Computed values

Compound & Theory & Remark & Result \\
\hline
Ba$_3$As$_{14}$(010) with a Ba$_3$MgNb$_2$O$_9$(11$\bar{2}$0) overlayer & r2SCAN+rVV10 & - & W$_{sep}$ 0.90 J/m2; shortest interfacial contact distance 2.46 angstrom; interfacial dipole -0.51 eV \\
Ni$_2$Ge(100) with a NiGe(101) overlayer & r2SCAN+rVV10 & - & W$_{sep}$ 2.92 J/m2; shortest interfacial contact distance 2.31 angstrom; work function of NiGe minus that of Ni$_2$Ge -0.20 eV \\
AlGaAs$_2$(112) [zincblende (110)]/InGaAs$_2$(100) [zincblende (110)] heterointerface, fit 4 & r2SCAN+rVV10 & not checked against measurements & valence-band edge of AlGaAs$_2$ above that of InGaAs$_2$ -0.43 eV; conduction-band edge of AlGaAs$_2$ above that of InGaAs$_2$ 0.71 eV \\
SbI$_3$/BiOBr vdW heterojunction & r2SCAN+rVV10 with HSE06 band edges & - & conduction-band edge of SbI$_3$ above that of BiOBr 0.820 eV \\
InAs$_{0.3125}$P$_{0.6875}$/InP, (001) orientation, at the in-plane lattice constant of InAs$_{0.3125}$P$_{0.6875}$ & HSE06 + SOC & - & conduction-band edge of InP above that of InAs$_{0.3125}$P$_{0.6875}$ 0.148 eV; valence-band edge of InAs$_{0.3125}$P$_{0.6875}$ above that of InP 0.118 eV; computed energy gap of InAs$_{0.3125}$P$_{0.6875}$ 1.007 eV; computed energy gap of InP 1.273 eV \\
NbS$_2$/1L-phosphorene junction & r2SCAN+rVV10 & - & unrelaxed work of separation W$_{sep}$ 0.348 J/m2; height of the monolayer above the substrate surface 3.282 angstrom; work function Φ of the contact 6.255 eV; E$_{vac}$(with sheet) − E$_{vac}$(without sheet) -0.952 eV \\
PbHfO3/KTaO3 on BiSc0.25In0.75O3(001) & a dielectric-dependent hybrid + SOC & - & valence-band edge of PbHfO$_3$ above that of KTaO$_3$ 0.728 eV; computed energy gap of PbHfO$_3$ 3.563 eV; computed energy gap of KTaO$_3$ 3.592 eV \\
In$_{0.4375}$Ga$_{0.5625}$P/AlAs$_{0.75}$P$_{0.25}$, (001) orientation, at the in-plane lattice constant of In$_{0.5}$Ga$_{0.5}$P & HSE06 + SOC & - & conduction-band edge of AlAs$_{0.75}$P$_{0.25}$ above that of In$_{0.4375}$Ga$_{0.5625}$P -0.188 eV; valence-band edge of In$_{0.4375}$Ga$_{0.5625}$P above that of AlAs$_{0.75}$P$_{0.25}$ 0.180 eV; computed energy gap of In$_{0.4375}$Ga$_{0.5625}$P 1.935 eV; computed energy gap of AlAs$_{0.75}$P$_{0.25}$ 1.927 eV \\